Ag2Nb4O11 (Cc)
functional: r2SCAN meta-GGA
per-axis rms displacement of Ag atoms from equilibrium at 0 K: 0.052 Å
per-axis rms displacement of Nb atoms from equilibrium at 0 K: 0.035 Å
per-axis rms displacement of O atoms from equilibrium at 0 K: 0.059 Å

ZrNi4Sn (F-43m)
functional: r2SCAN meta-GGA
per-axis rms displacement of Zr atoms from equilibrium at 0 K: 0.039 Å
per-axis rms displacement of Ni atoms from equilibrium at 0 K: 0.045 Å
per-axis rms displacement of Sn atoms from equilibrium at 0 K: 0.038 Å